Task: estimate the r2SCAN result for B/Lu co-substituted wurtzite AlN with cation-site fractions of 4.17% B and 4.17% Lu (stress-free, one Al44B2Lu2N48 SQS, homogeneous ferroelectric reversal along the path through the layered-hexagonal nonpolar reference) (remark: the same calculation in r2SCAN+rVV10 missed its lab check; real films switch at far lower fields).
Answer: intrinsic coercive field from the path's steepest slope (forward) 32.8 MV/cm and intrinsic coercive field from the path's steepest slope (backward) 33.2 MV/cm

Q: What does PBEsol give for ZrO2:La (Pca2₁, 6.25% cation-site substitution, 1.56% of O sites vacant for charge balance) ((001) layer under equibiaxial strain of -1%, one Zr30La2O63 special quasi-random cell, domain-wall-free switching through Pbcm with oxygen displaced across the cation layers) (remark: the same calculation in r2SCAN+rVV10 missed its lab check; real films switch at far lower fields)?
A: The intrinsic coercive field from the path's steepest slope (forward) is 15.1 MV/cm and the intrinsic coercive field from the path's steepest slope (backward) is 14.3 MV/cm.

Q: What does LDA give for wurtzite GaN with Ca on 8.33% of the cation sites and Hf on 8.33% of the cation sites ((0001) film at +2% biaxial strain, one quasi-random Ga40Ca4Hf4N48 cell, uniform polarization reversal through the layered hexagonal structure) (remark: the same calculation in r2SCAN+rVV10 missed its lab check; real films switch at far lower fields)?
A: The intrinsic coercive field from the path's steepest slope (forward) is 27.9 MV/cm and the intrinsic coercive field from the path's steepest slope (backward) is 27.0 MV/cm.

Q: What does PBEsol give for polar orthorhombic ZrO2 (space group 29) with a cation-site Sn fraction of 6.25% (Zr30Sn2O64 SQS (one configuration), (111) film strained biaxially by -2%, collective polarization reversal with role reversal of polar and spacer layers) (remark: the same calculation in r2SCAN+rVV10 missed its lab check; real films switch at far lower fields)?
A: The intrinsic coercive field from the path's steepest slope (forward) is 8.3 MV/cm and the intrinsic coercive field from the path's steepest slope (backward) is 8.3 MV/cm.

Q: What does r2SCAN+rVV10 give for polar orthorhombic (Pca21) ZrO2 with Ba on 3.12% of the cation sites and Ta on 6.25% of the cation sites (zero external stress, single Zr29Ta2BaO64 SQS cell, concerted ferroelectric switching by O migration across the cation layers via Pbcm) (remark: this method missed its lab check; real films switch at far lower fields)?
A: The intrinsic coercive field from the path's steepest slope (forward) is 13.9 MV/cm and the intrinsic coercive field from the path's steepest slope (backward) is 14.4 MV/cm.

Q: What does r2SCAN+rVV10 give for wurtzite ZnO with Li on 25% of the cation sites and Al on 25% of the cation sites (stress-free, one quasi-random Zn24Li12Al12O48 cell, uniform polarization reversal through the layered hexagonal structure) (remark: this method missed its lab check; real films switch at far lower fields)?
A: The intrinsic coercive field from the path's steepest slope (forward) is 15.3 MV/cm and the intrinsic coercive field from the path's steepest slope (backward) is 16.2 MV/cm.

Task: estimate the PBEsol result for polar orthorhombic (Pca21) Hf0.5Zr0.5O2 with Ca on 6.25% of the cation sites and compensating vacancies on 3.12% of the O sites ((111) film at +2% biaxial strain, one quasi-random Hf15Zr15Ca2O62 cell, uniform polarization reversal with the polar and spacer layers swapping roles) (remark: the same calculation in r2SCAN+rVV10 missed its lab check; real films switch at far lower fields).
Answer: intrinsic coercive field from the path's steepest slope (forward) 5.4 MV/cm and intrinsic coercive field from the path's steepest slope (backward) 2.5 MV/cm

Q: What does r2SCAN give for Se-substituted polar orthorhombic Hf0.5Zr0.5O2 (Pca2_1) with Se on 6.25% of the anion sites (zero external stress, single Hf16Zr16O60Se4 SQS cell, concerted ferroelectric switching by O migration across the cation layers via Pbcm) (remark: the same calculation in r2SCAN+rVV10 missed its lab check; real films switch at far lower fields)?
A: The intrinsic coercive field from the path's steepest slope (forward) is 8.4 MV/cm and the intrinsic coercive field from the path's steepest slope (backward) is 6.9 MV/cm.

Task: estimate the r2SCAN+rVV10 result for wurtzite AlN with Ca on 16.7% of the cation sites and Ti on 16.7% of the cation sites ((0001) film at -1% biaxial strain, one quasi-random Al32Ca8Ti8N48 cell, uniform polarization reversal through the layered hexagonal structure) (remark: this method missed its lab check; real films switch at far lower fields).
Answer: intrinsic coercive field from the path's steepest slope (forward) 35.7 MV/cm and intrinsic coercive field from the path's steepest slope (backward) 34.5 MV/cm

Task: estimate the r2SCAN+rVV10 result for S-substituted polar orthorhombic ZrO2 (Pca2_1) with S on 1.56% of the anion sites (no applied stress, Zr32O63S supercell, polarization reversed uniformly by way of the tetragonal phase) (remark: this method missed its lab check; probably an upper bound; real films switch at far lower fields).
Answer: intrinsic coercive field from the path's steepest slope (forward) 10.6 MV/cm and intrinsic coercive field from the path's steepest slope (backward) 10.6 MV/cm

Task: estimate the LDA result for Hf0.25Zr0.75O2:Sr (Pca2₁, 3.12% cation-site substitution, 1.56% of O sites vacant for charge balance) (σ = 0, one Zr24Hf7SrO63 SQS supercell, coherent polarization reversal with polar/spacer layer exchange) (remark: the same calculation in r2SCAN+rVV10 missed its lab check; real films switch at far lower fields).
Answer: intrinsic coercive field from the path's steepest slope (forward) 9.5 MV/cm and intrinsic coercive field from the path's steepest slope (backward) 8.6 MV/cm

Task: estimate the r2SCAN+rVV10 result for Hf0.5Zr0.5O2:Sr (Pca2₁, 3.12% cation-site substitution, 1.56% of O sites vacant for charge balance) (Zr16Hf15SrO63 SQS (one configuration), (001) film strained biaxially by -1%, collective polarization reversal, o-t-o path) (remark: this method missed its lab check; real films switch at far lower fields).
Answer: intrinsic coercive field from the path's steepest slope (forward) 11.0 MV/cm and intrinsic coercive field from the path's steepest slope (backward) 7.1 MV/cm

Q: What does LDA give for ZrO2:In (Pca2₁, 6.25% cation-site substitution, 1.56% of O sites vacant for charge balance) ((111) layer under equibiaxial strain of 0%, one Zr30In2O63 special quasi-random cell, domain-wall-free switching through Pbcm with oxygen displaced across the cation layers) (remark: the same calculation in r2SCAN+rVV10 missed its lab check; real films switch at far lower fields)?
A: The intrinsic coercive field from the path's steepest slope (forward) is 17.2 MV/cm and the intrinsic coercive field from the path's steepest slope (backward) is 16.1 MV/cm.

Q: What does r2SCAN give for polar orthorhombic (Pca21) Hf0.5Zr0.5O2 with Al on 6.25% of the cation sites and W on 3.12% of the cation sites (σ = 0, one Zr15Hf14Al2WO64 SQS supercell, coherent polarization reversal with polar/spacer layer exchange) (remark: the same calculation in r2SCAN+rVV10 missed its lab check; another path to the same state is lower; real films switch at far lower fields)?
A: The intrinsic coercive field from the path's steepest slope (forward) is 6.5 MV/cm and the intrinsic coercive field from the path's steepest slope (backward) is 5.9 MV/cm.

Q: What does r2SCAN give for HfO2:Gd (Pca2₁, 6.25% cation-site substitution, 1.56% of O sites vacant for charge balance) (Hf30Gd2O63 SQS (one configuration), (111) film strained biaxially by +2%, collective polarization reversal, o-t-o path) (remark: the same calculation in r2SCAN+rVV10 missed its lab check; the tetragonal structure is no minimum here, so the path may pass by others; real films switch at far lower fields)?
A: The intrinsic coercive field from the path's steepest slope (forward) is 12.9 MV/cm and the intrinsic coercive field from the path's steepest slope (backward) is 9.0 MV/cm.

Task: estimate the r2SCAN result for polar orthorhombic Hf0.5Zr0.5O2 (space group 29) with a cation-site Ce fraction of 12.5% (Hf14Zr14Ce4O64 SQS (one configuration), (111) film strained biaxially by 0%, collective polarization reversal with role reversal of polar and spacer layers) (remark: the same calculation in r2SCAN+rVV10 missed its lab check; real films switch at far lower fields).
Answer: intrinsic coercive field from the path's steepest slope (forward) 10.5 MV/cm and intrinsic coercive field from the path's steepest slope (backward) 8.7 MV/cm

Task: estimate the r2SCAN result for wurtzite AlN with Ga on 4.17% of the cation sites and Lu on 4.17% of the cation sites (stress-free, one quasi-random Al44Ga2Lu2N48 cell, uniform polarization reversal through the layered hexagonal structure) (remark: the same calculation in r2SCAN+rVV10 missed its lab check; real films switch at far lower fields).
Answer: intrinsic coercive field from the path's steepest slope (forward) 31.7 MV/cm and intrinsic coercive field from the path's steepest slope (backward) 32.0 MV/cm

Task: estimate the r2SCAN result for polar orthorhombic (Pca21) ZrO2 with N on 3.12% of the anion sites and compensating vacancies on 1.56% of the O sites ((111) film at +2% biaxial strain, Zr32O61N2 cell, uniform polarization reversal with the polar and spacer layers swapping roles) (remark: the same calculation in r2SCAN+rVV10 missed its lab check; real films switch at far lower fields).
Answer: intrinsic coercive field from the path's steepest slope (forward) 6.5 MV/cm and intrinsic coercive field from the path's steepest slope (backward) 3.7 MV/cm

Task: estimate the PBEsol result for Be/Ti co-substituted wurtzite AlN with cation-site fractions of 16.7% Be and 16.7% Ti (stress-free, one Al32Be8Ti8N48 SQS, homogeneous ferroelectric reversal along the path through the layered-hexagonal nonpolar reference) (remark: the same calculation in r2SCAN+rVV10 missed its lab check; real films switch at far lower fields).
Answer: intrinsic coercive field from the path's steepest slope (forward) 13.2 MV/cm and intrinsic coercive field from the path's steepest slope (backward) 13.2 MV/cm

Q: What does r2SCAN+rVV10 give for polar orthorhombic (Pca21) Hf0.5Zr0.5O2 with Al on 12.5% of the cation sites and Mo on 6.25% of the cation sites (zero external stress, single Hf13Zr13Al4Mo2O64 SQS cell, concerted ferroelectric switching by O migration across the cation layers via Pbcm) (remark: this method missed its lab check; real films switch at far lower fields)?
A: The intrinsic coercive field from the path's steepest slope (forward) is 14.3 MV/cm and the intrinsic coercive field from the path's steepest slope (backward) is 16.3 MV/cm.

Q: What does LDA give for Zn-doped wurtzite BeO with Zn on 25% of cation sites (stress-free, one Be36Zn12O48 SQS, homogeneous ferroelectric reversal along the path through the layered-hexagonal nonpolar reference) (remark: the same calculation in r2SCAN+rVV10 missed its lab check; real films switch at far lower fields)?
A: The intrinsic coercive field from the path's steepest slope (forward) is 43.2 MV/cm and the intrinsic coercive field from the path's steepest slope (backward) is 41.2 MV/cm.

Q: What does LDA give for HfO2:Ca (Pca2₁, 6.25% cation-site substitution, 3.12% of O sites vacant for charge balance) (Hf30Ca2O62 SQS (one configuration), (111) film strained biaxially by +2%, collective polarization reversal with role reversal of polar and spacer layers) (remark: the same calculation in r2SCAN+rVV10 missed its lab check; real films switch at far lower fields)?
A: The intrinsic coercive field from the path's steepest slope (forward) is 7.3 MV/cm and the intrinsic coercive field from the path's steepest slope (backward) is 4.2 MV/cm.

Task: estimate the r2SCAN result for wurtzite Al0.67Sc0.33N with Ca on 2.08% of the cation sites and Ti on 2.08% of the cation sites (stress-free, one quasi-random Al30Sc16TiCaN48 cell, uniform polarization reversal through the layered hexagonal structure) (remark: the same calculation in r2SCAN+rVV10 missed its lab check; real films switch at far lower fields).
Answer: intrinsic coercive field from the path's steepest slope (forward) 12.7 MV/cm and intrinsic coercive field from the path's steepest slope (backward) 12.2 MV/cm

Task: estimate the PBEsol result for polar orthorhombic (Pca21) ZrO2 ((011) film at 0% biaxial strain, uniform polarization reversal with the polar and spacer layers swapping roles) (remark: the same calculation in r2SCAN+rVV10 missed its lab check; real films switch at far lower fields).
Answer: intrinsic coercive field from the path's steepest slope (forward) 10.2 MV/cm and intrinsic coercive field from the path's steepest slope (backward) 10.2 MV/cm

Task: estimate the PBEsol result for Ti,C-codoped wurtzite AlN with 8.33% of the cation sites occupied by Ti and 8.33% of the anion sites by C (stress-free, one Al44Ti4C4N44 SQS, homogeneous ferroelectric reversal along the path through the layered-hexagonal nonpolar reference) (remark: the same calculation in r2SCAN+rVV10 missed its lab check; real films switch at far lower fields).
Answer: intrinsic coercive field from the path's steepest slope (forward) 20.2 MV/cm and intrinsic coercive field from the path's steepest slope (backward) 19.1 MV/cm

Task: estimate the PBEsol result for polar orthorhombic (Pca21) Hf0.5Zr0.5O2 with Mg on 6.25% of the cation sites and Nb on 12.5% of the cation sites (stress-free, one quasi-random Hf13Zr13Nb4Mg2O64 cell, uniform polarization reversal with oxygen crossing the cation planes, through Pbcm) (remark: the same calculation in r2SCAN+rVV10 missed its lab check; real films switch at far lower fields).
Answer: intrinsic coercive field from the path's steepest slope (forward) 15.6 MV/cm and intrinsic coercive field from the path's steepest slope (backward) 17.1 MV/cm

Q: What does LDA give for Li/Hf co-substituted wurtzite GaN with cation-site fractions of 8.33% Li and 16.7% Hf (stress-free, one Ga36Hf8Li4N48 SQS, homogeneous ferroelectric reversal along the path through the layered-hexagonal nonpolar reference) (remark: the same calculation in r2SCAN+rVV10 missed its lab check; real films switch at far lower fields)?
A: The intrinsic coercive field from the path's steepest slope (forward) is 21.6 MV/cm and the intrinsic coercive field from the path's steepest slope (backward) is 23.5 MV/cm.

Q: What does r2SCAN+rVV10 give for Pca2₁ Hf0.5Zr0.5O2 with 6.25% La on cation sites and 3.12% Cl on anion sites (zero external stress, single Hf15Zr15La2O62Cl2 SQS cell, concerted ferroelectric switching by O migration across the cation layers via Pbcm) (remark: this method missed its lab check; real films switch at far lower fields)?
A: The intrinsic coercive field from the path's steepest slope (forward) is 13.3 MV/cm and the intrinsic coercive field from the path's steepest slope (backward) is 12.1 MV/cm.

Task: estimate the r2SCAN+rVV10 result for HfO2:Sc (Pca2₁, 6.25% cation-site substitution, 1.56% of O sites vacant for charge balance) ((111) layer under equibiaxial strain of 0%, one Hf30Sc2O63 special quasi-random cell, domain-wall-free switching through Pbcm with oxygen displaced across the cation layers) (remark: this method missed its lab check; real films switch at far lower fields).
Answer: intrinsic coercive field from the path's steepest slope (forward) 18.8 MV/cm and intrinsic coercive field from the path's steepest slope (backward) 18.1 MV/cm

Q: What does PBEsol give for Na/Y co-substituted wurtzite ZnO with cation-site fractions of 8.33% Na and 8.33% Y (stress-free, one Zn40Na4Y4O48 SQS, homogeneous ferroelectric reversal along the path through the layered-hexagonal nonpolar reference) (remark: the same calculation in r2SCAN+rVV10 missed its lab check; real films switch at far lower fields)?
A: The intrinsic coercive field from the path's steepest slope (forward) is 12.4 MV/cm and the intrinsic coercive field from the path's steepest slope (backward) is 11.8 MV/cm.

Q: What does LDA give for Zn/Si co-substituted wurtzite AlN with cation-site fractions of 16.7% Zn and 16.7% Si (Al32Zn8Si8N48 SQS (one configuration), (0001) film strained biaxially by -2%, homogeneous +P to -P or reverse switching through the layered hexagonal structure) (remark: the same calculation in r2SCAN+rVV10 missed its lab check; real films switch at far lower fields)?
A: The intrinsic coercive field from the path's steepest slope (forward) is 51.9 MV/cm and the intrinsic coercive field from the path's steepest slope (backward) is 53.6 MV/cm.

Q: What does r2SCAN give for Pca2₁ HfO2 with 3.12% Al on cation sites and 1.56% H on anion sites (σ = 0, one Hf31AlO63H SQS supercell, coherent polarization reversal with polar/spacer layer exchange) (remark: the same calculation in r2SCAN+rVV10 missed its lab check; another path to the same state is lower; real films switch at far lower fields)?
A: The intrinsic coercive field from the path's steepest slope (forward) is 16.4 MV/cm and the intrinsic coercive field from the path's steepest slope (backward) is 13.6 MV/cm.